The (10-1) surface of Hf2Ta4Rh5Ir2Sb7 in C2 was studied in r2SCAN, where its surface energy γ equals 1.80 J/m2.

The (10-10) surface of strontium thorate in R3c was studied in r2SCAN, where its surface energy γ equals 1.22 J/m2.

The (510) surface of Fe7Ga3 in C2/m was studied in r2SCAN, where its surface energy γ equals 1.79 J/m2.

The (10-1) surface of AgPt2Se4 in P2/m was studied in r2SCAN (remark: may be polar), where its surface energy γ equals 0.65 J/m2.

The (210) surface of SmPt4In in F-43m was studied in r2SCAN, where its surface energy γ equals 1.41 J/m2.

Within PBEsol, the (110) surface of RhZnAl in I4mm is found to have a surface energy γ of 1.36 J/m2.

The (10-10) surface of hexagonal WC in P-6m2 was studied in r2SCAN, where its surface energy γ equals 3.96 J/m2. When WC (P-6m2) is measured, the mean surface energy is 2.8 J/m².

Within r2SCAN, the (102) surface of disilver sulfide in Cmcm is found to have a surface energy γ of 0.30 J/m2.